First-principles data

At the HSE level, Ba3ScRuO6 [R-3c] shows a theoretical E_g^dir of 1.88 eV. At the HSE level, LuAu3O6 [C2/m] shows a theoretical E_g^dir of 2.72 eV. According to r2SCAN+U, Cs2Rb4Mn2O5 [P42/mnm] has a theoretical E_g^dir of 1.02 eV and a theoretical band gap including spin-orbit coupling of 1.00 eV. According to HSE06+D3, TeSeO4 [P42/n] has a theoretical E_g^dir of 4.03 eV, a D_calc of 4.99 g/cm^3 and an energy above the convex hull of competing phases of 21 meV/atom. Experimentally, TeSeO4 (Cc) has a density of 4.927 g/cm³ (X-ray diffraction).